a-InGaZnO4 (low density, 4.75 g/cc), O atom (bonded to 1 In and 2 Ga; 3.90 Å from the defect) at interstitial H (charge -1; as H on metal; nearest metals In at 1.7 Å, Zn at 2.8 Å, Ga at 3.6 Å and Ga at 3.8 Å)
functional: HSE06 on r2SCAN geometries
remark: such values missed their lab check; a learned potential made the glass; usually not the lowest form at this charge
¹⁷O quadrupole coupling C_Q (eQV_zz/h): 5.64 MHz